First-principles data

Task: estimate the r2SCAN+rVV10 on rev-vdW-DF2 geometries result for an ordered monolayer of the amine C10H6F17N (R-NH2 → RNH2*, R = 1H,1H,2H,2H-perfluorodecyl) on bare tetragonal SrTiO3(001), SrO-ended (3.3 × 10¹⁴ molecules/cm², 1 per cell) (remark: not checked against measurements).
Answer: energy of reaction per attached molecule starting from the unfunctionalised substrate and the gas (negative if downhill) -1.51 eV